Calculated properties

According to transition-state theory on r2SCAN+rVV10, the reaction AlMe3 → AlMe2* + Me* (AlMe3 = trimethylaluminium) at a full inhibitor layer of aniline (bound by aniline → C6H6N* + ½ H2; 2.7 per nm²), less one molecule per cell, on bare W(110) surface (1.48 nm² slab cell, gas phase at 10 Pa) (remark: not checked against measurements; with estimated vibrations) has an Arrhenius activation energy E<sub>a</sub> with the adsorbed state as initial state, T = 250 °C of 0.16 eV, a log10 of the attempt frequency for reaction from the adsorbed state in s⁻¹ at 250 °C of 13.1, a log10 of the forward rate constant from the adsorbed state (s⁻¹) at 250 °C of 11.6, a log10 k<sub>r</sub> (reverse reaction, k<sub>r</sub> in s⁻¹) at 250 °C of 9.2 and a log10 of the site-normalised forward rate (s⁻¹) at 250 °C, reverse step neglected of 4.4.
At the transition-state theory on optB88-vdW//r2SCAN+rVV10 level, the reaction Co(C5H5)* + H2 → CoH(C5H5)* + H* (with that H on an atom that held the fragment) on Cu2O(100) with 5.6 bridging OH per nm² (a model of copper's native oxide), carrying the product of O-H* + CoCp2 → O-Co(C5H5)* + CpH (1.43 nm² cell, gas at 10 Pa) (remark: not checked against measurements; a bond of the adsorbed molecule is much longer than in the gas; a spin crossing wasn't calculated; the precursor's own reaction is doubtful) shows an Arrhenius activation energy E<sub>a</sub> with the adsorbed state as initial state, T = 250 °C of 0.68 eV, a log10 of the forward rate constant from the adsorbed state (s⁻¹) at 250 °C of 6.4 and a log10 of the site-normalised forward rate (s⁻¹) at 250 °C, reverse step neglected of -2.7.
At the transition-state theory on ωB97M-V//r2SCAN+rVV10 level, the reaction Si-H* + Hf(MeCp)2Me(OMe) → Si-OMe* + HfH(MeCp)2Me (Hf(MeCp)2Me(OMe) = methoxo(methyl)bis(methylcyclopentadienyl)hafnium) on α-cristobalite SiO<sub>2</sub>(101) surface with 4.9 Si-H groups per nm² (1.63 nm² slab cell, gas phase at 10 Pa) (remark: r2SCAN+rVV10 missed its lab check on sticking probabilities; a lower path may exist) shows an Arrhenius activation energy E<sub>a</sub> with the adsorbed state as initial state, T = 250 °C of 1.07 eV, a log10 of the forward rate constant from the adsorbed state (s⁻¹) at 250 °C of -0.3, a log10 k<sub>r</sub> (reverse reaction, k<sub>r</sub> in s⁻¹) at 250 °C of 2.5 and a log10 of the probability of reaction per gas-surface collision at 250 °C of -12.6.
At the transition-state theory on optB88-vdW//r2SCAN+rVV10 level, the reaction Ru(tmm)(CO)3 → Ru(tmm)(CO)2* + CO* (Ru(tmm)(CO)3 = tricarbonyl(trimethylenemethane)ruthenium) at a full inhibitor layer of 1-hexyne (bound by BuCCH → C6H9* + ½ H2; 5.6 per nm²), less one molecule per cell, on bare (100) face of TiN (1.78 nm² slab cell, gas phase at 10 Pa) (remark: not checked against measurements; from a constrained structure, not a true saddle; the top may be a constrained point on the way into the layer; with estimated vibrations) shows an Arrhenius activation energy E<sub>a</sub> with the adsorbed state as initial state, T = 250 °C of 0.74 eV, a log10 of the forward rate constant from the adsorbed state (s⁻¹) at 250 °C of 4.9, a log10 k<sub>r</sub> (reverse reaction, k<sub>r</sub> in s⁻¹) at 250 °C of 9.3 and a log10 of the site-normalised forward rate (s⁻¹) at 250 °C, reverse step neglected of -2.5.
At the transition-state theory on r2SCAN+rVV10 level, the reaction Si(NCO)4 → Si(NCO)3* + NCO* on bare Ru(0001) (1.01 nm² cell, gas at 10 Pa) (remark: this method missed its lab check on sticking probabilities; a lower path may exist) shows an Arrhenius activation energy E<sub>a</sub> with the adsorbed state as initial state, T = 250 °C of 0.95 eV, a log10 of the attempt frequency for reaction from the adsorbed state in s⁻¹ at 250 °C of 13.1, a log10 of the forward rate constant from the adsorbed state (s⁻¹) at 250 °C of 4.0, a log10 k<sub>r</sub> (reverse reaction, k<sub>r</sub> in s⁻¹) at 250 °C of 5.6 and a log10 of the site-normalised forward rate (s⁻¹) at 250 °C, reverse step neglected of 3.8.
According to transition-state theory on HSE06-D3(BJ)//r2SCAN+rVV10, the reaction O-H* + Ge2H6 → O-GeH3* + GeH4 on amorphous HfO<sub>2</sub> surface bearing 6.7 OH groups per nm² (1.19 nm² slab cell, gas phase at 10 Pa) (remark: r2SCAN+rVV10 missed its lab check on sticking probabilities; a higher saddle may lie on the way; an approximate top, which may be no true saddle; one patch of a glass that a learned potential made) has an Arrhenius activation energy E<sub>a</sub> with the adsorbed state as initial state, T = 250 °C of 1.02 eV, a log10 of the forward rate constant from the adsorbed state (s⁻¹) at 250 °C of 1.1, a log10 k<sub>r</sub> (reverse reaction, k<sub>r</sub> in s⁻¹) at 250 °C of 2.8 and a log10 of the probability of reaction per gas-surface collision at 250 °C of -7.5.
According to transition-state theory on rev-vdW-DF2//r2SCAN+rVV10, the reaction C11H19O2* + H2O → Hthd + OH* at a full inhibitor layer of 2,2,6,6-tetramethyl-3,5-heptanedione (enol) (bound by Hthd + NH2* → C11H19O2* + NH3; 1.7 per nm²) on a-Si<sub>3</sub>N<sub>4</sub> slab terminated by NH<sub>2</sub> (4.3 nm⁻²) and NH (4.3 nm⁻²) (1.16 nm² slab cell, gas phase at 10 Pa) (remark: r2SCAN+rVV10 missed its lab check on layers' densities and losses; crowded by its periodic images; its edge-sharing tetrahedra may be unusually reactive; one patch of a glass that a learned potential made; the slab has a lower form) has an Arrhenius activation energy E<sub>a</sub> with the adsorbed state as initial state, T = 250 °C of 0.70 eV and a log10 of the forward rate constant from the adsorbed state (s⁻¹) at 250 °C of 4.0.
At the transition-state theory on r2SCAN+rVV10 level, the reaction MoCl5 → MoCl4* + Cl* on Co(0001) slab carrying a complete H adlayer in the fcc hollows (0.84 nm² slab cell, gas phase at 10 Pa) (remark: this method missed its lab check on sticking probabilities; a structure isn't fully relaxed; another reaction may be faster; the adsorbed molecule has a nearly broken bond; the saddle may be that of another motion) shows an Arrhenius activation energy E<sub>a</sub> with the adsorbed state as initial state, T = 250 °C of 0.74 eV, a log10 of the attempt frequency for reaction from the adsorbed state in s⁻¹ at 250 °C of 13.4, a log10 of the forward rate constant from the adsorbed state (s⁻¹) at 250 °C of 6.3 and a log10 of the site-normalised forward rate (s⁻¹) at 250 °C, reverse step neglected of 1.4.